| crystal | space group | theory | remark | magnetic moment [μ_B/atom] |
|---|---|---|---|---|
| trigonal titanium sulfide (Ti7S13) | No. 150 | r2SCAN+rVV10 | the magnetic order is undecided | 0.10 |
| monoclinic HfSc2GeSe6 | No. 12 | r²SCAN | - | 0.00 |
| rhombohedral zinc nickel platinum oxide (ZnNiPt3O8) | No. 166 | r2SCAN+U | - | 0.00 |
| hexagonal manganese iron nitride (Mn2FeN3) | No. 194 | r²SCAN | - | 0.00 |